Simulation summary

formula & case & method & remark & ΔE$_{stack}$ vs. AcBbA BcCaB [meV per unit cell] & van der Waals gap (distance between facing atomic planes) [Å] \\
\hline
bilayer of α-In2Se3 (fourfold side down) on α-In2Se3 (fourfold side up) in AcBbA AbBcA stacking & biaxial strain of -1%, stacking sequence read from the bottom up, capital letters denote anions & rev-vdW-DF2 & not checked against measurements; a layer's own planes slip at some shifts, so it may keep its form only by symmetry; sensitive to the choice of valence shells & 88.48 & 3.818 \\